{"formula": "aqueous [Pb(NH3)6]²⁺ ion", "case": "pentagonal pyramidal, singlet", "xc": "B3LYP-D4/C-PCM with 12 explicit outer waters", "remark": "a species often fell apart among outer waters", "mean Pb–N(ammine) distance [angstrom]": 2.711, "number of solute–outer water hydrogen bonds with the solute as donor": 4, "number of hydrogen bonds accepted from outer-sphere water molecules": 0.00}